Calculations on the reaction [C2H6N]* + Ru(tmm)(CO)3 → [C2H6N]Ru(tmm)(CO)2* + CO (Ru(tmm)(CO)3 = tricarbonyl(trimethylenemethane)ruthenium) at a full inhibitor layer of (dimethylamino)trimethylsilane (bound by SiMe3(NMe2) → SiC3H9* + C2H6N*; 0.8 per nm²) on bare noncrystalline HfO2 (1.19 nm² cell) with r2SCAN+rVV10 (remark: not checked against measurements; one patch of a glass that a learned potential made) yield a ΔE_r for forming the adsorbed products from the non-interacting reactants of 0.35 eV and a ΔE, separated reactants → separated products of 0.81 eV.